First-principles data

According to PET-MAD-S 1.6 (machine-learned potential), the (11-20) surface of Zn5S3Se2 [R3m] (3.9 Å film) has a surface energy of 0.4 J/m2. At the r²SCAN level, a (010)-oriented In₃GaAlP₅ surface [Imm2, No. 44] (6.0 Å thin film) (remark: doubtful: it includes the strain energy of another functional's geometry) shows a surface energy of 0.9 J/m2. At the MEAM (force field) level, a (110)-oriented β-NiMn surface (10.1 Å thin film) shows a surface energy of 1.4 J/m2. At the GGA-PBE level, a (11-20)-oriented Ta₂CS surface [R-3m, No. 166] (4.9 Å thin film) (remark: doubtful: it includes the strain energy of another functional's geometry) shows a surface energy of 1.9 J/m2. At the SevenNet-0 (machine-learned potential) level, a (10-11)-oriented BaCd₂P₂ surface [P-3m1, No. 164] (3.4 Å thin film) shows a surface energy of 0.4 J/m2. According to PET-OMAD-S (machine-learned potential), a (11-20)-oriented NbP surface [P-6m2, No. 187] (9.9 Å thin film) has a surface energy of 2.4 J/m2. At the GGA-PBEsol level, a (001)-oriented CdSnO₃ surface [C2/m, No. 12] (14.1 Å thin film) shows a surface energy of 1.0 J/m2. At the LDA level, a (111)-oriented LaIn₃ surface [Pm-3m, No. 221] (8.2 Å thin film) (remark: doubtful: it includes the strain energy of another functional's geometry) shows a surface energy of 0.9 J/m2.